Simulation summary

compound & system & functional & remark & result \\
\hline
OH-terminated α-cristobalite SiO$_{2}$(101) with 4.9 single Si-OH groups per nm² & band of the Si-O stretch of OH bonded to Si (mixed with the motion of the slab's own bonds; bend of OH bonded to Ge; 6 modes per cell) at the reacting site before the step Ge-O-H* + HfCl4 → Ge-O-HfCl3* + HCl (earlier: GeCl4 binds at O-H and loses Cl as HCl, then H2O replaces the grafted group's Cl with OH, releasing HCl (three times)), 1.6 nm² surface cell & PBEsol & - & average bond length for the stretching mode 1.637 Å \\
HfO2/SiO2 on Si0.75Ge0.25(001) strained to Si & Si atom (bonded to 1 H at 1.48 Å, 2 Si at 2.34 to 2.36 Å and 1 Ge at 2.39 Å; bonded to the added H; 1.5 Å into the Si0.75Ge0.25 from the Si0.75Ge0.25/SiO2 interface at the channel's upper face) at a Si vacancy with added 3 H (charge +1; 2.9 Å into the Si0.75Ge0.25 from the Si0.75Ge0.25/SiO2 interface at the channel's upper face) in a stack & r2SCAN ΔSCF on HSE06 geometries & atoms' shifts narrowly missed their lab check; one small model of the interface; the alloy is an ordered stand-in; the frozen core made Si's shifts 12% too large in test molecules & Si 2p core-level shift (CLS) referenced to the same atom in the defect-free cell -0.01 eV \\